Computed values

## MnInF3 (Ama2)
r2SCAN+U results
manganese electric field gradient (Vzz): 4.06 ×10²¹ V/m²
manganese electric field gradient (EFG) asymmetry parameter: 0.81
magnitude of the Mn quadrupole coupling constant: 32.4 MHz
maximum manganese nuclear quadrupole resonance (NQR) frequency: 8.85 MHz
indium electric field gradient (Vzz): -12.4 ×10²¹ V/m²
indium electric field gradient (EFG) asymmetry parameter: 0.51

## Zr2PdN (Cmcm)
r2SCAN results
nitrogen electric field gradient (Vzz): 0.47 ×10²¹ V/m²
nitrogen electric field gradient (EFG) asymmetry parameter: 0.29
magnitude of the N quadrupole coupling constant: 0.231 MHz
maximum nitrogen nuclear quadrupole resonance (NQR) frequency: 0.190 MHz

## NaCrV2O7 (sodium chromium vanadium oxide) (#5)
r2SCAN+U results
sodium electric field gradient (Vzz): 1.65 ×10²¹ V/m²
sodium electric field gradient (EFG) asymmetry parameter: 0.55
magnitude of the Na quadrupole coupling constant: 4.15 MHz
maximum sodium nuclear quadrupole resonance (NQR) frequency: 2.17 MHz
chromium electric field gradient (Vzz): -0.81 ×10²¹ V/m²
chromium electric field gradient (EFG) asymmetry parameter: 0.25

## LaAl4 intermetallic (#139)
r2SCAN results
lanthanum electric field gradient (Vzz): 4.17 ×10²¹ V/m²
lanthanum electric field gradient (EFG) asymmetry parameter: 0.00
magnitude of the La quadrupole coupling constant: 20.8 MHz
maximum lanthanum nuclear quadrupole resonance (NQR) frequency: 4.45 MHz

## KNa5I6 (potassium sodium iodide) (#12)
r2SCAN+rVV10 results
potassium electric field gradient (Vzz): 0.157 ×10²¹ V/m²
potassium electric field gradient (EFG) asymmetry parameter: 0.56
magnitude of the K quadrupole coupling constant: 0.229 MHz
maximum potassium nuclear quadrupole resonance (NQR) frequency: 0.120 MHz

## HfZrCTe (P-3m1)
r2SCAN results
hafnium electric field gradient (Vzz): 6.72 ×10²¹ V/m²
hafnium electric field gradient (EFG) asymmetry parameter: 0.00
magnitude of the Hf quadrupole coupling constant: 548 MHz
maximum hafnium nuclear quadrupole resonance (NQR) frequency: 117 MHz
zirconium electric field gradient (Vzz): 3.51 ×10²¹ V/m²
zirconium electric field gradient (EFG) asymmetry parameter: 0.00

## ScPt5 (Cmmm)
r2SCAN results
scandium electric field gradient (Vzz): 1.02 ×10²¹ V/m²
scandium electric field gradient (EFG) asymmetry parameter: 0.15
magnitude of the Sc quadrupole coupling constant: 5.41 MHz
maximum scandium nuclear quadrupole resonance (NQR) frequency: 1.16 MHz

## NiRh4Cu intermetallic (#123)
r2SCAN results
nickel electric field gradient (Vzz): -3.15 ×10²¹ V/m²
nickel electric field gradient (EFG) asymmetry parameter: 0.00
magnitude of the Ni quadrupole coupling constant: 12.3 MHz
maximum nickel nuclear quadrupole resonance (NQR) frequency: 6.17 MHz
copper electric field gradient (Vzz): 0.40 ×10²¹ V/m²
copper electric field gradient (EFG) asymmetry parameter: 0.00

## Sr2YMn2GaO7 (Ima2)
r2SCAN+U results
strontium electric field gradient (Vzz): 5.42 ×10²¹ V/m²
strontium electric field gradient (EFG) asymmetry parameter: 0.92
magnitude of the Sr quadrupole coupling constant: 40.0 MHz
maximum strontium nuclear quadrupole resonance (NQR) frequency: 6.18 MHz
yttrium electric field gradient (Vzz): -7.66 ×10²¹ V/m²
yttrium electric field gradient (EFG) asymmetry parameter: 0.18

## InCrTaO6 (indium chromium tantalum oxide) (#102)
r2SCAN+U results
indium electric field gradient (Vzz): 6.47 ×10²¹ V/m²
indium electric field gradient (EFG) asymmetry parameter: 0.81
magnitude of the In quadrupole coupling constant: 121 MHz
maximum indium nuclear quadrupole resonance (NQR) frequency: 19.0 MHz
chromium electric field gradient (Vzz): -8.00 ×10²¹ V/m²
chromium electric field gradient (EFG) asymmetry parameter: 0.55

## C16H18CdN12O2S2 (#2)
r2SCAN+rVV10 results
sulfur electric field gradient (Vzz): 21.3 ×10²¹ V/m²
sulfur electric field gradient (EFG) asymmetry parameter: 0.06
magnitude of the S quadrupole coupling constant: 35.8 MHz
maximum sulfur nuclear quadrupole resonance (NQR) frequency: 17.9 MHz

## FePt6Sn intermetallic (#123)
r2SCAN results
iron electric field gradient (Vzz): -0.60 ×10²¹ V/m²
iron electric field gradient (EFG) asymmetry parameter: 0.16
tin electric field gradient (Vzz): 2.69 ×10²¹ V/m²
tin electric field gradient (EFG) asymmetry parameter: 0.09

## Ba3(SeO3)2Br2 (C2/c)
r2SCAN results
selenium electric field gradient (Vzz): -35.3 ×10²¹ V/m²
selenium electric field gradient (EFG) asymmetry parameter: 0.14
bromine electric field gradient (Vzz): -3.94 ×10²¹ V/m²
bromine electric field gradient (EFG) asymmetry parameter: 0.96
magnitude of the Br quadrupole coupling constant: 29.4 MHz
maximum bromine nuclear quadrupole resonance (NQR) frequency: 16.8 MHz

## Rb3MnNp2Te6 (rubidium manganese neptunium telluride) (#12)
r2SCAN+rVV10 results
manganese electric field gradient (Vzz): 0.33 ×10²¹ V/m²
manganese electric field gradient (EFG) asymmetry parameter: 0.49
magnitude of the Mn quadrupole coupling constant: 2.64 MHz
maximum manganese nuclear quadrupole resonance (NQR) frequency: 0.760 MHz

## Ag2OsBr6 (R-3)
r2SCAN+rVV10 results
silver electric field gradient (Vzz): 3.14 ×10²¹ V/m²
silver electric field gradient (EFG) asymmetry parameter: 0.22
bromine electric field gradient (Vzz): 30.5 ×10²¹ V/m²
bromine electric field gradient (EFG) asymmetry parameter: 0.33
magnitude of the Br quadrupole coupling constant: 227 MHz
maximum bromine nuclear quadrupole resonance (NQR) frequency: 116 MHz

## LaRh intermetallic (#194)
r2SCAN results
lanthanum electric field gradient (Vzz): 7.67 ×10²¹ V/m²
lanthanum electric field gradient (EFG) asymmetry parameter: 0.00
magnitude of the La quadrupole coupling constant: 38.2 MHz
maximum lanthanum nuclear quadrupole resonance (NQR) frequency: 8.19 MHz
rhodium electric field gradient (Vzz): -15.4 ×10²¹ V/m²
rhodium electric field gradient (EFG) asymmetry parameter: 0.00

## C15H12N2O2S (P21)
r2SCAN+rVV10 results
sulfur electric field gradient (Vzz): 21.4 ×10²¹ V/m²
sulfur electric field gradient (EFG) asymmetry parameter: 0.80
magnitude of the S quadrupole coupling constant: 35.9 MHz
maximum sulfur nuclear quadrupole resonance (NQR) frequency: 19.8 MHz

## Co5InAl4 intermetallic (#123)
r2SCAN results
indium electric field gradient (Vzz): -2.79 ×10²¹ V/m²
indium electric field gradient (EFG) asymmetry parameter: 0.12
magnitude of the In quadrupole coupling constant: 52.1 MHz
maximum indium nuclear quadrupole resonance (NQR) frequency: 8.67 MHz

## KMgAuTe2 (potassium magnesium gold telluride) (#67)
r2SCAN+rVV10 results
potassium electric field gradient (Vzz): -0.21 ×10²¹ V/m²
potassium electric field gradient (EFG) asymmetry parameter: 0.61
magnitude of the K quadrupole coupling constant: 0.313 MHz
maximum potassium nuclear quadrupole resonance (NQR) frequency: 0.166 MHz
magnesium electric field gradient (Vzz): 1.11 ×10²¹ V/m²
magnesium electric field gradient (EFG) asymmetry parameter: 0.39

## PdPt4Zn intermetallic (#2)
r2SCAN results
palladium electric field gradient (Vzz): -2.27 ×10²¹ V/m²
palladium electric field gradient (EFG) asymmetry parameter: 0.74
magnitude of the Pd quadrupole coupling constant: 36.2 MHz
maximum palladium nuclear quadrupole resonance (NQR) frequency: 10.0 MHz
zinc electric field gradient (Vzz): -2.27 ×10²¹ V/m²
zinc electric field gradient (EFG) asymmetry parameter: 0.45

## Tl2HgPdF6 (thallium mercury palladium fluoride) (#225)
r2SCAN results
thallium electric field gradient (Vzz): -0.25 ×10²¹ V/m²
thallium electric field gradient (EFG) asymmetry parameter: 0.00
fluorine electric field gradient (Vzz): 12.9 ×10²¹ V/m²
fluorine electric field gradient (EFG) asymmetry parameter: 0.00

## C15H9ClO (#4)
r2SCAN+rVV10 results
oxygen electric field gradient (Vzz): -17.7 ×10²¹ V/m²
oxygen electric field gradient (EFG) asymmetry parameter: 0.28
magnitude of the O quadrupole coupling constant: 11.0 MHz
maximum oxygen nuclear quadrupole resonance (NQR) frequency: 3.24 MHz
chlorine electric field gradient (Vzz): 34.0 ×10²¹ V/m²
chlorine electric field gradient (EFG) asymmetry parameter: 0.11

## SrCaCu2Sb2 (strontium calcium copper antimonide) (#164)
r2SCAN results
antimony electric field gradient (Vzz): -5.55 ×10²¹ V/m²
antimony electric field gradient (EFG) asymmetry parameter: 0.00
magnitude of the Sb quadrupole coupling constant: 72.9 MHz
maximum antimony nuclear quadrupole resonance (NQR) frequency: 21.9 MHz

## MnCo4Al5 intermetallic (#123)
r2SCAN results
manganese electric field gradient (Vzz): 2.60 ×10²¹ V/m²
manganese electric field gradient (EFG) asymmetry parameter: 0.00
magnitude of the Mn quadrupole coupling constant: 20.7 MHz
maximum manganese nuclear quadrupole resonance (NQR) frequency: 6.22 MHz